DFT results

Q: What does r2SCAN+rVV10 give for the (010) face of K<sub>2</sub>S<sub>2</sub>O<sub>5</sub> [P2<sub>1</sub>/m, no. 11] (9.2 Å thick film)?
A: The E<sub>surf</sub> is 0.39 J m⁻².

Task: estimate the HSE result for the (001) face of In<sub>6</sub>Rh<sub>4</sub>La [I-42m, no. 121] (14.9 Å thick film) (remark: doubtful: it includes the strain energy of another functional's geometry).
Answer: E<sub>surf</sub> 1.15 J m⁻²

Task: estimate the DFT-LDA result for the (10-11) face of Mg<sub>2</sub>SrAs<sub>2</sub> [P-3m1, no. 164] (6.8 Å thick film) (remark: doubtful: it includes the strain energy of another functional's geometry).
Answer: E<sub>surf</sub> 0.67 J m⁻²

Q: What does vdW-DF2 give for the (010) face of AgCa<sub>5</sub> [C2/m, no. 12] (7.7 Å thick film) (remark: doubtful: it includes the strain energy of another functional's geometry)?
A: The E<sub>surf</sub> is 0.62 J m⁻².

Task: estimate the GGA-PBEsol result for the (11-20) face of AuLaSi [P-6m2, no. 187] (4.3 Å thick film).
Answer: E<sub>surf</sub> 1.39 J m⁻²

Q: What does GGA-PBEsol give for the (001) face of Pd<sub>5</sub>Se<sub>4</sub> [P2<sub>1</sub>/c, no. 14] (10.8 Å thick film)?
A: The E<sub>surf</sub> is 0.66 J m⁻².

Q: What does DFT-LDA give for the (001) surface of CaYAgS3 [P21/m] (8.8 Å film) (remark: doubtful: it includes the strain energy of another functional's geometry)?
A: The E<sub>surf</sub> is 0.53 J m⁻².

Q: What does r²SCAN give for the (010) surface of In4Bi [C2/m] (4.7 Å film) (remark: doubtful: it includes the strain energy of another functional's geometry)?
A: The E<sub>surf</sub> is 0.34 J m⁻².

Task: estimate the rigid-ion Morse (force field) result for the (10-11) face of Ti<sub>2</sub>Al<sub>2</sub>BaO<sub>8</sub> [P-3, no. 147] (12.3 Å thick film).
Answer: E<sub>surf</sub> 1.05 J m⁻²

Task: estimate the GGA-PBEsol result for the (11-20) face of SrAs [P-6m2, no. 187] (7.2 Å thick film).
Answer: E<sub>surf</sub> 0.88 J m⁻²

Q: What does HISS give for the (100) face of NbK<sub>2</sub>RbO<sub>4</sub> [I-42m, no. 121] (14.8 Å thick film) (remark: doubtful: it includes the strain energy of another functional's geometry)?
A: The E<sub>surf</sub> is 0.43 J m⁻².

Task: estimate the DFT-LDA result for the (101) face of RhW [P4/mmm, no. 123] (11.2 Å thick film) (remark: doubtful: it includes the strain energy of another functional's geometry).
Answer: E<sub>surf</sub> 3.20 J m⁻²

Task: estimate the r2SCAN+rVV10 result for the (10-10) face of Cu<sub>7</sub>Ni<sub>2</sub> [P-31m, no. 162] (3.7 Å thick film).
Answer: E<sub>surf</sub> 2.32 J m⁻²

Q: What does HSE give for the (110) face of Pd<sub>4</sub>RhCa<sub>5</sub> [P4/mmm, no. 123] (7.4 Å thick film) (remark: doubtful: it includes the strain energy of another functional's geometry)?
A: The E<sub>surf</sub> is 0.83 J m⁻².

Q: What does HSE give for the (10-11) face of Rh<sub>3</sub>W [P6<sub>3</sub>/mmc, no. 194] (6.4 Å thick film) (remark: doubtful: it includes the strain energy of another functional's geometry)?
A: The E<sub>surf</sub> is 3.11 J m⁻².

Q: What does PET-OMat-S (machine-learned potential) give for the (100) face of Rh<sub>5</sub>Ta<sub>4</sub> [I4/mmm, no. 139] (4.2 Å thick film)?
A: The E<sub>surf</sub> is 2.65 J m⁻².